First-principles data

compound, symmetry, case, functional, remark, result
monoclinic Hf1 N6 Ti2 V3, C2/m, -2% strain applied along the [001] axis, PBEsol, -, density of states within about 0.4 eV of the Fermi energy 0.546 states/eV per atom; strain-induced change in total energy 7.122 meV atom⁻¹; axial stress under uniaxial loading (tensile positive) -12.56 GPa
Hf2ZrNbO8, P-4m2, -1.5% uniaxial strain along [110], r²SCAN, "doubtful: the average over energy may be far from the value at the Fermi level itself, and can even change the other way", density of states within about 0.4 eV of the Fermi energy 0.259 states/eV per atom
orthorhombic Hg1 S1 Te4, Pmmn, -, PBEsol, doubtful, density of states within about 0.4 eV of the Fermi energy 0.632 states/eV per atom
trigonal Al7 Ge2 Si7, P3m1, fixed Sn7Ge2Si7 cell, r²SCAN, -, density of states within about 0.4 eV of the Fermi energy 0.489 states/eV per atom
TaNbV2N4, Pm, -, PBE, -, density of states within about 0.4 eV of the Fermi energy 0.171 states/eV per atom
hexagonal B4 La1 Ru6 Th1, P6/mmm, -, LDA (VWN), -, density of states within about 0.4 eV of the Fermi energy 0.706 states/eV per atom
monoclinic Pb1 Se3 Tl2, C2/m, -, LDA, -, density of states within about 0.4 eV of the Fermi energy 0.443 states/eV per atom
trigonal In9 Lu2 Sc1, P-3m1, (11-20)-plane biaxial strain: -2.4%, WC, -, density of states within about 0.4 eV of the Fermi energy 0.438 states/eV per atom